Calculated properties

formula  case  functional  remark  result
transition-state structure for N diffusing into NiSi(010) (Ni/Si termination)  axes b < a < c, the most weakly bound atom of an adsorbed layer of 5.2 N atoms/nm² (3 per cell), with the others left on the surface, between its most stable site on the surface and that up to 2.15 Å deep  rev-vdW-DF2  -  height of N above the clean surface's top atoms -0.16 Å; distance from N to the nearest Si 1.78 Å; distance from N to the nearest Ni 1.94 Å; distance from N to the nearest other N of the layer 2.72 Å; Bader charge of N -1.80 e
bare (110) face of InP  intact adsorbed RuO4, surface coverage 0.68 nm⁻²  r2SCAN on r2SCAN+rVV10 geometries  partly dissociated, with a bond stretched by over 18%; at best metastable, as a reacted form is lower  shift of the vacuum level by the adsorbate (relative to the adsorbate-free surface) 0.41 eV
attack of aqueous HF$_{2}$⁻ on the SiGe cluster model Si(OH)$_{3}$-Si(SiH$_{3}$)$_{2}$GeH$_{3}$ with cleavage of the Si–Si bond  3 added explicit waters, c(etchant) = 1 mol/L, along the associative path  PBE0-D3(BJ)/SMD//B3LYP-D4  this method missed its lab check; the change with temperature is unreliable  log10 of the Eyring rate per bond in s⁻¹ (80 °C, 1 mol/L of etchant) 4.7
hexagonal BN  C–C complex (CB–CB), at the measured lattice, charge +1, spin 1/2, about C2v symmetry, nucleus: B with 3 N at 1.43 to 1.47 Å, 2.51 Å from the atom with the most spin, mean of 2 alike  r2SCAN on HSE06 geometries  in a test radical the isotropic part was over 25% off the all-electron value  isotropic ¹¹B hyperfine coupling a 0.03 MHz; axial ¹¹B hyperfine coupling b (A∥ = a + 2b) -0.95 MHz
rearranged hydroxylated h-La$_{2}$O$_{3}$(0001) (OH-terminated) + 6.7 adsorbed HCl/nm²  lateral cell area of 1.20 nm²  r2SCAN+rVV10  a rebuilt layer, which a real surface needn't reach; from a provisional projection  mean Cl-La bond order ICOBI (added Cl bonded to 3 La) 0.33
wurtzite-type ZnO with cadmium substituted on 25% of the cation sites  (0001) thin film, in-plane biaxial strain +2%, one Zn$_{36}$Cd$_{12}$O$_{48}$ quasirandom supercell, homogeneous ferroelectric switching along the path through the planar h-BN-like configuration  LDA  the same calculation in r2SCAN+rVV10 missed its lab check; real films switch at far lower fields  intrinsic coercive field from the path's steepest slope (forward) 19.3 MV/cm; intrinsic coercive field from the path's steepest slope (backward) 19.4 MV/cm
bare (100) face of TiN  C atom (bonded to 2 H and 2 C; one of 2 alike) of intact adsorbed BuSH, surface coverage 0.86 nm⁻²  RPBE ΔSCF on r2SCAN+rVV10 geometries  not checked against measurements; the hole is probably overscreened in this small cell  core-level C 1s binding-energy shift (relative to C bonded to 2 H and 2 C in gaseous BuSH, the lower in binding energy of 2 such, after adding the adsorbate-free surface's work function) -1.56 eV
adsorbed HCOOH splitting into adsorbed HCO and OH on Rh(111) predosed with 1.9 (EtCp) per nm²  simulation cell of 1.57 nm² in the surface plane  harmonic transition-state theory on rev-vdW-DF2  this method missed its lab check on clean surfaces' barriers  log10 of the forward rate constant in s⁻¹ (200 °C) 8.4; log10 of the forward rate constant in s⁻¹ (300 °C) 9.1; log10 of the forward rate constant in s⁻¹ (400 °C) 9.6; log10 of the backward rate constant in s⁻¹ (300 °C, per site at unit coverages) 7.2
NH* + * → H* + N* on Pt(111), with * a surface site  -  RPBE//rev-vdW-DF2  -  activation barrier from the adsorbed reactant 1.31 eV
a 6-atom Bi cluster on β-Si3N4(10-10) with 4.5 NH2 and 4.5 NH per nm²  lowest form found, unreacted with the surface  r2SCAN+rVV10  this method missed its lab check  binding energy per atom against isolated adatoms (positive if bound) 1.78 eV; energy to detach one atom as an isolated adatom 2.19 eV; binding energy per atom against free atoms (positive if bound) 2.10 eV; energy to split into adsorbed clusters of 4 and 2 atoms 0.93 eV; energy to split into adsorbed clusters of 3 and 3 atoms 1.54 eV
gas-phase conversion of SiCl$_{2}$(OCH$_{3}$)$_{2}$ to SiCl(OCH$_{3}$)$_{3}$ via protonolysis by CH$_{3}$OH with release of HCl  -  PW6B95-D3(BJ)//ωB97X-D3(BJ)  the same calculation in ωB97M-V missed its lab check on activation energies; part of the path wasn't followed, so the barrier may be higher  activation enthalpy at 298 K (from separated reactants, singlet path) 56.5 kJ/mol
CHCOH on the mixed aluminum/ruthenium-terminated RuAl (110) surface  -  detailed balance with unit sticking on rev-vdW-DF2  this method missed its lab check on binding energies  log10 of the desorption rate constant in s⁻¹ (200 °C) -17.6; log10 of the desorption rate constant in s⁻¹ (300 °C) -11.4; log10 of the desorption rate constant in s⁻¹ (400 °C) -7.0
gaseous MoBr  name: molybdenum monobromide  G0W0@ωB97X-D3(BJ)//ωB97X-D3(BJ)  not checked against measurements  binding energy of occupied level 1 (counted from the highest, with levels of like energy grouped) 8.2 eV; binding energy of occupied level 2 (counted from the highest, with levels of like energy grouped) 8.2 eV; binding energy of occupied level 3 (counted from the highest, with levels of like energy grouped) 9.0 eV; binding energy of occupied level 4 (counted from the highest, with levels of like energy grouped) 9.9 eV; binding energy of occupied level 5 (counted from the highest, with levels of like energy grouped) 10.6 eV; binding energy of occupied level 6 (counted from the highest, with levels of like energy grouped) 10.8 eV
amorphous In-Zn oxide (In:Zn = 5:1)  O atom (bonded to 4 In; 2.67 Å from the defect) at an O vacancy (charge 0; the missing O was bonded to 3 In; nearest metals In at 2.3 Å, In at 2.3 Å, In at 2.4 Å, In at 2.8 Å and In at 3.2 Å)  LAK on r2SCAN geometries  such values missed their lab check; a learned potential made the glass  quadrupole coupling C_Q of ¹⁷O 3.33 MHz
additional O atom in a-W$_{64}$B$_{20}$N$_{16}$  no ZPVE, mean of per-cell values  PBEsol on rescaled r2SCAN geometries  not checked against measurements; an unconverged hop may be higher; for H in metallic glasses such barriers are mostly above the measured ones; a learned potential made the glass  activation energy of permeation (per atom, from triplet O2 gas) -0.38 eV
gas-phase oxidative addition of HF to W(CO)$_{5}$ to form WHF(CO)$_{5}$  -  CCSD(T)//ωB97X-D3(BJ)  the same calculation in ωB97M-V missed its lab check on activation energies; its basis overbinds saddles with such heavy atoms, so the barrier is probably too low  activation enthalpy at 298 K (from separated reactants, singlet path) 60.2 kJ/mol